Computed values

crystal; case; functional; remark; result
interstitial O near the interface of SiO2 on 4H-SiC(1-100); 0.1 Å into the amorphous SiO2 from interface 2, bonded to 1 C + 2 Si at charge +2, bonded to 2 Si at charge -2; HISS; "one site in one model; its rebonding leaves an atom further out short of a bond; its depth differs with its charge; the same calculation in HSE06 missed its lab check"; "disproportionation energy U_eff for 2 D^q → D^(q+1) + D^(q−1), q = 0 2.42 eV; disproportionation energy U_eff for 2 D^q → D^(q+1) + D^(q−1), q = -1 -1.05 eV"
O vacancy near the interface of HfO2/SiO2 on Si(001) (model 2); 3.7 Å into the amorphous HfO2 from interface 3, the second interface of SiO2 with HfO2, at a site bonded to 3 Hf; r2SCAN; "one site in one model; a lower structure may be missing; the same calculation in HSE06 missed its lab check"; disproportionation energy U_eff for 2 D^q → D^(q+1) + D^(q−1), q = +1 -0.02 eV
interstitial O near the interface of amorphous La2O3 on amorphous SiO2; 5.3 Å into the amorphous La2O3 from interface 1, bonded to 3 La + 1 O at charge +2, bonded to 4 La at charge -2; HISS; "one site in one model; includes a wider rearrangement of the stack; the same calculation in HSE06 missed its lab check"; disproportionation energy U_eff for 2 D^q → D^(q+1) + D^(q−1), q = 0 1.55 eV
V_O near the Al2SiO5/GaN(0001) interface; 5.0 Å into the amorphous Al2SiO5 from interface 1, the Ga face, (0001), of GaN against Al2SiO5, at a site bonded to 2 Al + 1 Si; TASK; "one site in one model; not converged with the cell's size; a lower structure may be missing; the same calculation in HSE06 missed its lab check"; disproportionation energy U_eff for 2 D^q → D^(q+1) + D^(q−1), q = +1 -1.39 eV
substitutional N on the O site in amorphous Ga-Zn-O (Ga:Zn = 1:2); mean over sites; r2SCAN; "a learned potential made the glass; not checked against measurements, and a related check on crystals missed; a single hole may be bound too weakly"; effective correlation energy U 0.58 eV
interstitial hydrogen near the interface between amorphous La2O3 and the underlying amorphous HfO2; 1.2 Å into the amorphous La2O3 from interface 1, bonded to 1 O at charge +1, bonded to 3 La at charge -1; TASK; "one site in one model; includes a wider rearrangement of the stack; the H stays a proton, with its electrons on the stack's own atoms; not converged with the cell's size; the same calculation in HSE06 missed its lab check"; disproportionation energy U_eff for 2 D^q → D^(q+1) + D^(q−1), q = 0 -2.68 eV
As on Si's site near the interface of SiO2 on Si(001) (model 3); 1.6 Å into the amorphous SiO2 from interface 2, at a site bonded to 4 O; HISS; "one site in one model; not converged with the cell's size; the same calculation in HSE06 missed its lab check"; disproportionation energy U_eff for 2 D^q → D^(q+1) + D^(q−1), q = 0 0.58 eV
Zn_Hf defect near the interface between amorphous HfO2 and the amorphous InGa3Zn2O8 beneath it; 2.5 Å into the amorphous HfO2 from interface 2, at a site bonded to 6 O; TASK; "one site in one model; includes a wider rearrangement of the stack; involves a charge at which the stack's own anions bond to each other; the same calculation in HSE06 missed its lab check"; disproportionation energy U_eff for 2 D^q → D^(q+1) + D^(q−1), q = +2 0.62 eV
Si_Al defect near the interface between amorphous Al2O3 and the amorphous SiO2 beneath it; 0.1 Å into the amorphous Al2O3 from interface 2, at a site bonded to 4 O; HISS; "one site in one model; includes a wider rearrangement of the stack; not converged with the cell's size; the same calculation in HSE06 missed its lab check"; disproportionation energy U_eff for 2 D^q → D^(q+1) + D^(q−1), q = 0 -2.29 eV
near-interfacial C_i defect in the Al2O3-on-4H-SiC(0001) structure; 3.1 Å into the amorphous Al2O3 from interface 1, the Si face, (0001), of 4H-SiC against Al2O3, bonded to 1 Al + 2 O at charge +2, bonded to 4 Al at charge -4; HSE06; "one site in one model; its depth differs with its charge; this method missed its lab check"; "disproportionation energy U_eff for 2 D^q → D^(q+1) + D^(q−1), q = +1 -0.11 eV; disproportionation energy U_eff for 2 D^q → D^(q+1) + D^(q−1), q = 0 0.86 eV"
In on P's site near the interface of pseudomorphic In0.5Ga0.5As on InP(001); 5.2 Å into the InP from interface 1, at a site bonded to 4 In; TASK; "one site in one model; not converged with the cell's size; the same calculation in HSE06 missed its lab check"; disproportionation energy U_eff for 2 D^q → D^(q+1) + D^(q−1), q = +1 0.52 eV
O vacancy near the o-Hf0.5Zr0.5O2(100)/a-Al2O3 interface; 0.1 Å into the amorphous Al2O3 from interface 2, at a site bonded to 2 Al + 1 Hf + 1 Zr; HISS; "one site in one model; the same calculation in HSE06 missed its lab check"; disproportionation energy U_eff for 2 D^q → D^(q+1) + D^(q−1), q = 0 0.88 eV